Task: estimate the r²SCAN+D3(BJ)-ATM result for the point defect Bi_Se in a sheet of ordered MoS0.5Se0.5Te (1 in 6).
Answer: total spin magnetic moment of the cell 1 μ_B and max. atomic spin moment m_s 0.245 μ_B

Q: What does DFT (r2SCAN) give for MoGe5N8 (space group Pmma, no. 51) (close pair) (remark: doubtful: the moment doesn't fit the electron count, so bands are partly filled on this k-mesh)?
A: The total spin magnetic moment of the cell is 1.333 μ_B and the max. atomic spin moment m_s is 0.432 μ_B.

Task: estimate the AM05 result for the point defect Sb_S in Hg2ZnSTe2 (space group I-4m2, no. 119) (1 in 5) (remark: doubtful).
Answer: total spin magnetic moment of the cell 0.000 μ_B and max. atomic spin moment m_s 0.000 μ_B

Q: What does r²SCAN+rVV10 give for NaAl11N12 (space group P1, no. 1) (middle pair)?
A: The total spin magnetic moment of the cell is 4 μ_B and the max. atomic spin moment m_s is 0.564 μ_B.

Task: estimate the DFT-PBEsol result for the neutral point defect V_I in CsICl6 (space group R-3m, no. 166) (32-atom cell) (remark: doubtful: the cell's symmetry or starting geometry may have kept it from a lower structure).
Answer: total spin magnetic moment of the cell 5 μ_B and max. atomic spin moment m_s 0.731 μ_B

Q: What does r²SCAN+D3(BJ)-ATM give for the neutral point defect V_As (site 2 of 5) in In2Ga4PAs5 (space group Cm, no. 8) (36-atom cell) (remark: doubtful)?
A: The total spin magnetic moment of the cell is 0.111 μ_B and the max. atomic spin moment m_s is 0.013 μ_B.

Task: estimate the DFT-PBEsol result for the point defect Bi_Te in CsTe (space group Pbam, no. 55) (1 in 16).
Answer: total spin magnetic moment of the cell 0.986 μ_B and max. atomic spin moment m_s 0.244 μ_B

Task: estimate the DFT (r2SCAN) result for the point defect Ga_Cd (site 2 of 2) in MgCd2Zn3Se6 (space group Cm, no. 8) (1 in 6) (remark: doubtful).
Answer: total spin magnetic moment of the cell 0.500 μ_B and max. atomic spin moment m_s 0.129 μ_B